Calculated properties

With r2SCAN, we obtain for tetragonal hafnium iron phosphide HfFe4P2 [No. 136] a calculated band gap of 0.00 eV.